Within r2SCAN meta-GGA, tetragonal Y₄InN₅ (space group No. 87) is found to have a volume of 14.3 Å³ per atom. Within r2SCAN+rVV10, tetragonal cadmium selenide (space group No. 136) is found to have a calculated least direct gap of 1.19 eV. In the lab, CdSe (P63mc) shows a band gap of 1.74 eV (300 K). Within r2SCAN meta-GGA, triclinic Ba₂Si(BF₄)₂F₆ (space group No. 1) is found to have a volume of 12.8 Å³ per atom. monoclinic RbCaVO₄ (space group No. 11) was studied in r2SCAN meta-GGA, where its electronic permittivity by r2SCAN equals 2.80. Within r2SCAN+rVV10, monoclinic CoHfS₃ (space group No. 12) is found to have an energy of formation of -1.18 eV per atom. trigonal Ti₉N (space group No. 164) was studied in r2SCAN meta-GGA, where its bulk modulus equals 129 GPa. Within r2SCAN meta-GGA, trigonal tantalum nitride (space group No. 156) is found to have a shear modulus of 245 GPa and a Young's modulus of 600 GPa. In the lab, TaN (hcp) shows a Young's modulus of 575.6 GPa. trigonal Y₃N (space group No. 164) was studied in r2SCAN meta-GGA, where its volume equals 24.0 Å³ per atom.